DFT results

## Ga4 S4 Se1 Te1 (Imm2)
r²SCAN results
V/N: 25.4 Å³/atom

## Ir2 Sc1 Ta1 (Pm)
r²SCAN results
density of states within about 0.2 eV of the Fermi energy: 0.506 states/eV per atom
avg. Fermi velocity v$_F$: 4.869 10⁵ m/s
polarization-averaged intraband plasma energy: 4.625 eV
ρ$_{0λ}$ averaged over transport directions: 12.60 10⁻¹⁶ Ω m²

## AgCu2AlO4 (I-42m)
PET-OMat-S (machine-learned potential) results
C$_{44}$: 28.31 GPa
Hill-averaged Poisson ratio: 0.376
v$_L$ (polycrystal): 5.010 km s⁻¹
shear sound speed (polycrystalline): 2.234 km s⁻¹
Debye temperature derived from elastic moduli: 331.4 K

## GaCl (C2/m), +1.2% shear strain between [100] and [010]
rVV10 results
remark: doubtful: it relaxed to a cell whose proportions differ from the given one's by over 8%; without LO-TO splitting
ω$_{max}$(Γ): 291 cm^-1

## Be2 Bi1 P3 Si2 (C2)
PBEsol results
bulk elastic modulus: 83 GPa

## MoAl2Cu (P4/mmm)
r²SCAN results
V/N: 14.1 Å³/atom

## wurtzite aluminum antimonide (P6$_3$mc)
PBEsol results
total energy per atom referenced to the zinc-blende (B3) structure: 6.41 meV atom⁻¹

## Mg3HfZrTiN6 (C2)
optPBE-vdW results
shear sound speed (polycrystalline): 4.780 km s⁻¹
Debye temperature derived from elastic moduli: 706.7 K

## bismuth sulfobromide (P2$_1$/m), +1.6% biaxial strain parallel to (100), zero out-of-plane strain
MACE-MPA-0+D3(BJ) (machine-learned potential) results
E(ε) − E(0): 3.026 meV atom⁻¹
mean in-plane stress σ$_∥$ (positive = tensile): 0.961 GPa

## Ca2PtIn (P4/mmm)
LDA results
density of states within about 0.2 eV of the Fermi energy: 0.476 states/eV per atom

## Mg3HgTe4 (P-43m), +1.5% uniaxial strain along [001]
HSE06 results
calculated bandgap: 1.93 eV

## Au1 Hf1 Mg2 (F$\bar{4}$3m)
PBEsol results
V/N: 18.8 Å³/atom

## D022 VNi$_3$
PBEsol results
formation energy from the elements: -0.27 eV atom⁻¹

## Ga1 Ru2 Sc3 (P4/mmm)
r²SCAN results
V/N: 17.1 Å³/atom

## Ag2 Au1 Sr1 Y2 (I4mm)
r²SCAN results
mass density: 7.480 g/cm3
⟨d$_{NN}$⟩: 3.108 Å
unit-cell edge length a: 5.190 Å
unit-cell edge length c: 22.35 Å
average distance between Sr and its 14 nearest neighbours: 3.539 Å

## Cd1 Mg1 Sn2 Sr1 (F222)
LDA results
V/N: 26.5 Å³/atom